Simulation summary

r2SCAN+SOC run on As2Cd2KRb (11-20) surface (P-3m1), slab thickness = 11.3 Å (remark: doubtful: it includes the strain energy of another functional's geometry) finished: surface energy σ = 0.47 J m-2
HSE12 run on As2BaFeRh (100) surface (I-4m2), slab thickness = 6.0 Å finished: density of states within about 0.2 eV of the Fermi energy = 0.162 states/eV per atom, spin polarisation of the electronic states near the Fermi level = 39.07 %, max. atomic spin moment ms = 3.177 μ_B
HSE run on cupric selenate (P-1), H_O (site 2 of 4), on 1 of 24 sublattice sites finished: calculated largest energy gap near the Fermi level = 2.891 eV, calculated electronic gap between occupied and empty levels = 2.891 eV, net spin magnetisation per cell = 5 μ_B, max. atomic spin moment ms = 0.782 μ_B
r2SCAN+D3(BJ)-ATM run on Mg2CdZnSe4 (P3m1) finished: directionally averaged hole effective mass (harmonic mean) = 0.474 m₀
r²SCAN run on WRh2 (Pnma), (010) surface, 8.7 Å film finished: calculated electronic band gap = 0.00 eV
r²SCAN run on Ag2FeS3SeSn (Pmn2_1) (remark: not the ground state; doubtful: it includes the strain energy of another functional's geometry) finished: enthalpy of formation = -0.35 eV atom⁻¹
r2SCAN+rVV10 run on Co4Ga3Ta (100) surface (I4/mmm), slab thickness = 8.2 Å finished: net magnetic moment μ = 0.40 μB/atom
r²SCAN run on PdSSn (P2_13) (remark: doubtful: the gap is so narrow that the bands may be inverted) finished: directionally averaged hole effective mass (harmonic mean) = 0.403 m₀
r²SCAN run on Ni7Ta (Fm-3m), neutral Ni_Ta, 32-atom supercell, Ta-rich conditions finished: energy of formation = 1.13 eV
r2SCAN+rVV10 run on Pt4Sc5Zn (110) surface (P4/mmm), slab thickness = 9.4 Å finished: surface energy σ = 1.55 J m-2
r²SCAN run on Cu6NiRh (P4/mmm), Ag_Cu (next to 8 Cu and 4 Rh), on 1 of 24 sublattice sites finished: lattice parameter along the a axis = 3.647 Å, c lattice constant = 7.114 Å, average bond length at the dopant site (12 nearest neighbors) = 2.640 Å, ΔV_atom/V_atom = 1.595 %
OFR2 run on ordered Mg0.5Cd0.5O (010) surface (Pmmn), slab thickness = 9.0 Å finished: ionization potential = 4.91 eV
HSE run on N3WY (P2_1/m), Ca_Y, on 1 of 8 sublattice sites finished: calculated electronic gap between occupied and empty levels = 0.000 eV
BEEF-vdW run on CRhV2 (11-20) surface (R3m), slab thickness = 7.1 Å finished: WF = 4.23 eV
r2SCAN+D3(BJ) run on Cd2HgTe3 (010) surface (Cc), slab thickness = 20.7 Å finished: calculated lowest direct bandgap = 1.042 eV
GGA-PBEsol run on BaGa4Ir2Pd (R-3m) finished: lowest Γ-point phonon frequency excluding acoustic modes (imaginary reported as negative) = 69.86 cm^-1